DFT results

crystal, system, method, remark, result
"Cl-substituted 2H-WS2 (P63/mmc, 1.56% of S replaced, N_Cl = 5.7×10²⁰ cm⁻³)", "layered crystal in bulk form, ordered neutral dopants, lattice vectors from the r2SCAN+rVV10-relaxed undoped crystal", r2SCAN+rVV10, "not checked against measurements; rough, as the carriers share unlike valleys", mean linear lattice strain if the cell were freed -0.045 %; lattice strain along c if the cell were freed -0.066 %; lattice strain perpendicular to c if the cell were freed -0.034 %; linear lattice strain per dopant density -0.78 Å³; computed change in the band gap from the dopants' lattice strain alone -0.003 eV
GaAs (F-43m) with Te on 3.7% of the As sites (8.1×10²⁰ cm⁻³), "periodic array of neutral dopants, at the undoped r2SCAN lattice", r2SCAN, "rough, as the carriers share unlike valleys", mean linear lattice strain if the cell were freed 0.570 %; linear lattice strain per dopant density 7.00 Å³
"nitrogen-doped diamond (Fd-3m, 0.781% of C sites substituted, 1.4×10²¹ cm⁻³)", "periodic dopant array, charge state q = 0, cell fixed to the undoped r2SCAN lattice, local symmetry 3m", r2SCAN, -, mean linear lattice strain if the cell were freed 0.074 %; linear lattice strain per dopant density 0.53 Å³
R3m InGaZnO4 with 11.1% of the In atoms replaced by Hf (1.4×10²¹ cm⁻³), "crystal with Ga and Zn in separate layers, periodic array of neutral dopants, at the undoped r2SCAN lattice, site symmetry m", r2SCAN, "not checked against measurements; another form is close in energy, and other methods may prefer it", mean linear lattice strain if the cell were freed 0.167 %; lattice strain along c if the cell were freed 0.222 %; lattice strain perpendicular to c if the cell were freed 0.139 %; linear lattice strain per dopant density 1.23 Å³; computed change in the band gap from the dopants' lattice strain alone -0.021 eV